Computed values

| compound | space group | theory | remark | formation energy from the elements [eV/atom] |
|---|---|---|---|---|
| TaSi3C4 | R3m | GGA-PBEsol | - | -0.06 |
| Hf2ZrPd4Ge2Si2 | Immm | LDA | doubtful: it includes the strain energy of another functional's geometry | -0.90 |
| Pb5CdSe3Te3 | P3m1 | GGA-PBEsol | - | -0.42 |
| CaY2Au2AgIn3 | Imm2 | BEEF-vdW | doubtful: it includes the strain energy of another functional's geometry | -0.58 |
| Cu2BaNb2O7 | I4/mmm | r²SCAN | - | -2.36 |
| Ga7P2As3Sb2 | R3m | LDA | doubtful: it includes the strain energy of another functional's geometry | -0.24 |
| TaW2S6 | Cm | MS2 | doubtful: it includes the strain energy of another functional's geometry | -0.90 |
| V2CoGa | Ama2 | MACE-MPA-0 (machine-learned potential) | - | -0.19 |
| Mo2TiN | P63/mmc | SevenNet-0 (machine-learned potential) | - | -0.40 |
| Nb2TiO6 | C2/c | r²SCAN | - | -2.95 |
| ScAgS2 | P3m1 | MS-PBEl | - | -1.23 |
| AuSbAs | P213 | SOGGA | - | -0.06 |
| SrPdFeBi2 | F222 | GGA-PBEsol | - | -0.25 |
| Ni7AuIn4 | P-6m2 | GGA-PBEsol | - | -0.01 |
| Na2AlBO4 | I-4 | HSE06 | - | -2.49 |
| MgZnSSe | R3m | vdW-DF2 | doubtful: it includes the strain energy of another functional's geometry | -1.18 |